{"formula": "bare Rh(111)", "case": "surface Rh atom (bonded to 9 Rh, and to C of the adsorbate; level with the adsorbate-free surface's top heavy atom; one of 3 alike) beside reacted ZnMe2 (split into CH3Zn (on Rh) and CH3 (on Rh)), coverage 1.01 per nm²", "xc": "r2SCAN+rVV10", "remark": "other products may be lower", "shortest bond length Rh-Rh [Å]": 2.65, "longest bond length Rh-Rh [Å]": 2.72, "bond length Rh-C (to the adsorbate) [Å]": 2.25}